Simulation summary

compound, symmetry, functional, result
Rb4SrF6, "R-3c, rhombohedral", HSE, computed minimum direct band gap 7.88 eV; computed E_gap with SO coupling 7.86 eV
Li5ReO6, "C2/m, monoclinic", HSE, computed minimum direct band gap 3.72 eV; computed E_gap with SO coupling 3.54 eV; computed smallest direct gap including spin–orbit coupling (SOC) 3.63 eV
ordered Cs0.5Rb0.5Cl3, "P2/m, monoclinic", HSE, computed minimum direct band gap 3.82 eV; computed E_gap with SO coupling 3.73 eV
C10H20CdN10O10, "P-1, triclinic", HSE, computed minimum direct band gap 4.46 eV; computed E_gap with SO coupling 4.42 eV
SrRhIrP2, "P3221, trigonal", HSE, computed minimum direct band gap 0.62 eV; computed E_gap with SO coupling 0.55 eV; computed smallest direct gap including spin–orbit coupling (SOC) 0.56 eV
Ca3MgNb2O9, "P21/c, monoclinic", HSE, computed minimum direct band gap 5.02 eV; computed E_gap with SO coupling 4.99 eV
LiBaB3S6, Cc, HSE, computed minimum direct band gap 3.95 eV; computed E_gap with SO coupling 3.83 eV
Ca6N3H2Br, P-3m1, HSE, computed minimum direct band gap 3.11 eV; computed E_gap with SO coupling 3.11 eV
K2ZnHfO4, "I-4, tetragonal", HSE, computed minimum direct band gap 5.14 eV; computed E_gap with SO coupling 4.64 eV; computed smallest direct gap including spin–orbit coupling (SOC) 5.13 eV
C28H30N4O2S2, "P-1, triclinic", r2SCAN+rVV10, computed minimum direct band gap 1.26 eV
Li2CeNpS4, "P2/m, monoclinic", r²SCAN, computed minimum direct band gap 0.59 eV; computed E_gap with SO coupling 0.51 eV
K3AgMn2Br8, P-3m1, HSE, computed minimum direct band gap 3.70 eV
NaBaZr2F11, I41/a, HSE, computed minimum direct band gap 8.25 eV; computed E_gap with SO coupling 8.25 eV
Ag3MgCl8, "C2/m, monoclinic", HSE, computed minimum direct band gap 1.05 eV
ScUBr6, "C2/m, monoclinic", HSE, computed minimum direct band gap 1.94 eV
CaAc2VO6, "P21/c, monoclinic", HSE, computed minimum direct band gap 2.84 eV; computed E_gap with SO coupling 2.82 eV